DFT results

| Formula | Space group | Functional | Result |
|---|---|---|---|
| BaSiTeO6 | P-31c | DFT-r2SCAN | hole mass (in the ab plane) 5.5 m_e; hole mass (along c) 6.2 m_e |
| Rh4Cu3Ge | I4/mmm | DFT-r2SCAN | volume 12.9 Å³ per atom |
| Mo2Rh | I4/mmm | DFT-r2SCAN | colour CIELAB (L*) 85; colour CIELAB (a*) -2; colour CIELAB (b*) 2; colour CIELAB (C*) 3 |
| La3PtGa3 | Imm2 | DFT-r2SCAN | magnetisation 0.028 T; spin polarisation at Fermi level -4 % |
| Tl2CrO4 (thallous chromate) | C2/m | r2SCAN shifted to the HSE06 gap | refractive index at long wavelengths 2.26; electronic permittivity 5.13; refractive index at 589 nm 2.39; birefringence at long wavelengths 0.083; birefringence at 589 nm 0.123; Abbe number 12 |
| LaYZn2Ge2 | P63/mmc | DFT-r2SCAN | interband ε2 (3 eV) 17; interband ε2 (5 eV) 11 |
| Li3Tl3CdI8 | R-3m | r2SCAN+rVV10 | band centre from the valence band top (filled shells, I 5p) -1.91 eV |
| Rb3BaCe2S6 | C2/m | r2SCAN+rVV10 | field gradient Vzz (Ba) 9.85 ×10²¹ V/m²; field gradient's asymmetry (Ba) 0.05; quadrupole coupling size (Ba) 56.2 MHz; highest NQR line (Ba) 28.1 MHz |
| NiRhO4 | Cmmm | r2SCAN+U | density 6.32 g/cm³ |
| Li3LuP2 | P-3m1 | DFT-r2SCAN | energy above hull 7 meV/atom; cohesive energy 3.76 eV/atom; density 4.62 g/cm³ |
| Li14Cr2N8H | P-3 | DFT-r2SCAN | volume 9.5 Å³ per atom |
| Rb4La3UTe8 | R-3m | r2SCAN+rVV10 | energy above hull 0.0 meV/atom; cohesive energy 4.25 eV/atom; density 5.22 g/cm³; formation energy with spin-orbit coupling -1.604 eV/atom |
| SrNdAgS3 | C2/m | DFT-r2SCAN | electron mass (along b) 0.33 m_e; electron mass (along c) 0.36 m_e; electron mass (normal to the bc plane) 1.1 m_e |
| Sc5Ru4Ga | P4/mmm | DFT-r2SCAN | states at the Fermi level 0.56 per eV per atom |
| SrCa4Mg2 | Cmmm | DFT-r2SCAN | daylight through a 10 nm film 63 %; width of hyperbolic range 0.00 eV; mean interband ε2 from 800 to 2500 nm 24 |
| Ho2FeC4 | Ibam | DFT-r2SCAN | field gradient Vzz (Fe) -7.73 ×10²¹ V/m²; field gradient's asymmetry (Fe) 0.35 |